| formula | space group | method | result |
|---|---|---|---|
| AlPd12Sb3 | P4/mmm | r²SCAN | N(EF) including spin-orbit coupling 0.47 per eV per atom |
| Ti6CuTe2 | P-62m | r²SCAN | N(EF) including spin-orbit coupling 0.52 per eV per atom |
| MoTaB2 | Amm2 | r²SCAN | N(EF) including spin-orbit coupling 0.37 per eV per atom |
| Sn2Au6Sr | P4/mmm | r²SCAN | N(EF) including spin-orbit coupling 0.27 per eV per atom |
| Ir3Ca2Ge | R-3m | r²SCAN | N(EF) including spin-orbit coupling 0.86 per eV per atom |
| PtGe2 (platinum digermanide) | Cmce | r²SCAN | N(EF) including spin-orbit coupling 0.31 per eV per atom |
| ZnPtPd | Cm | r²SCAN | N(EF) including spin-orbit coupling 0.49 per eV per atom |
| Cs2NaYbI6 | Fm-3m | r²SCAN+rVV10 | N(EF) including spin-orbit coupling 0.65 per eV per atom |
| VTaSb4 | Cm | r²SCAN | N(EF) including spin-orbit coupling 0.15 per eV per atom |
| Sc5HfAg4 | P4/mmm | r²SCAN | N(EF) including spin-orbit coupling 0.77 per eV per atom |
| Ga2Ti5Sb | I4/mcm | r²SCAN | N(EF) including spin-orbit coupling 0.78 per eV per atom |
| Bi3Sc10Sb3 | P-62m | r²SCAN | N(EF) including spin-orbit coupling 0.60 per eV per atom |
| Fe4Rh3Pt | Pmma | r²SCAN | N(EF) including spin-orbit coupling 0.77 per eV per atom; cohesive energy Ec including the spin-orbit interaction 5.13 eV atom⁻¹ |
| ThCuIn | F-43m | r²SCAN | N(EF) including spin-orbit coupling 0.10 per eV per atom |
| BaIrO3 (barium iridate) | Cmcm | r²SCAN | N(EF) including spin-orbit coupling 0.37 per eV per atom |
| IrMgSb | F-43m | r²SCAN | N(EF) including spin-orbit coupling 0.59 per eV per atom |
| Fe2NbTaB2 | Amm2 | r²SCAN | N(EF) including spin-orbit coupling 0.31 per eV per atom; cohesive energy Ec including the spin-orbit interaction 6.44 eV atom⁻¹ |
| HfZrGe2As2 | P4mm | r²SCAN | N(EF) including spin-orbit coupling 0.31 per eV per atom |
| AuV2Ti | P4_2/mmc | r²SCAN | N(EF) including spin-orbit coupling 0.93 per eV per atom |
| Sn4PtNiCa2 | Amm2 | r²SCAN | N(EF) including spin-orbit coupling 0.32 per eV per atom |
| AuBaAs | P-6m2 | r²SCAN+rVV10 | N(EF) including spin-orbit coupling 0.05 per eV per atom |
| Sn3Ir2Ti3 | P-62m | r²SCAN | N(EF) including spin-orbit coupling 0.58 per eV per atom |
| Sn4Pd4Ca3 | Immm | r²SCAN | N(EF) including spin-orbit coupling 0.48 per eV per atom |
| GaAu5Ba2 | I4mm | r²SCAN | N(EF) including spin-orbit coupling 0.40 per eV per atom |